compound  space group  theory  magnetic moment per atom [μB per atom]
trigonal ordered HgTe₀.₅S₀.₅  P3m1, #156  r2SCAN+rVV10  0.0